DFT results

| Compound | Symmetry | Case | Method | Remark | Result |
|---|---|---|---|---|---|
| Pb6 S1 Se3 Te2 | C2/m | - | PET-OMAD-S (machine-learned potential) | - | bulk modulus 46 GPa |
| Ba1 N3 Ta1 | Cmcm | - | HSE12s | - | computed band gap 1.0 eV |
| PtAgCu | I4mm | - | HISS+SOC | - | volume 15 Å³ per atom |
| In3 Sr2 Zn1 | Cm | keeping the Sr$_2$MgIn$_3$ lattice | GGA-PBEsol | - | density of states within about 0.2 eV of the Fermi level 0.383 states/eV per atom; Drude plasma energy (mean over directions) 3.155 eV; resistivity times mean free path, ρλ (mean over directions) 27.51 10⁻¹⁶ Ω m² |
| LaPdP | P-6m2 | - | GGA-PBEsol | - | volume 20 Å³ per atom |
| Al3 Ti2 W1 | Cmmm | - | PET-MAD-S 1.6 (machine-learned potential) | - | lowest optical phonon at the zone centre (negative if imaginary) 174.0 cm⁻¹ |
| Be1 Se3 Te2 Zn4 | Imm2 | - | HSE06 hybrid DFT | - | computed band gap 2.2 eV |
| orthorhombic SrCuO$_2$ | - | under 7.5 GPa pressure | r²SCAN+SOC | - | density of states within about 0.2 eV of the Fermi level 0.164 states/eV per atom |
| ordered Sr$_{0.5}$Ca$_{0.5}$S | R$\bar{3}$m | +3% biaxial (10$\bar{1}$0) strain at constant perpendicular cell length | AM05 | - | energy relative to the unstrained cell 17.40 meV/atom; mean in-plane stress, positive in tension 3.485 GPa |
| Zr4CN3 | Pmmm | - | HSE06 hybrid DFT | - | formation energy -1.7 eV per atom |
| ordered Sr$_{0.5}$Ca$_{0.5}$Cd | Fm$\bar{3}$m | - | GGA-PBEsol | - | resistivity at 300 K 18 μΩ cm |
| Co1 Ni1 Pt2 | C2/m | - | optPBE-vdW | - | density of states within about 0.4 eV of the Fermi level 1.385 states/eV per atom; spin polarisation near the Fermi level -58.33 %; largest spin moment on one atom 1.921 μB |
| BeTe | P42/mnm | - | DFT-LDA | - | volume 22 Å³ per atom |
| Mo5 Ta3 | Im$\bar{3}$m | - | optB88-vdW | - | volume 17 Å³ per atom |
| ordered Mg$_{0.25}$Cd$_{0.25}$Hg$_{0.5}$Se | I$\bar{4}$2m | +1.6% [100] uniaxial strain | DFT-LDA | without LO-TO splitting | highest zone-center phonon frequency 289 cm⁻¹ |
| Ir2 Nb1 Rh1 | P4/mmm | - | GGA-PBEsol | - | formation energy -0.6 eV per atom |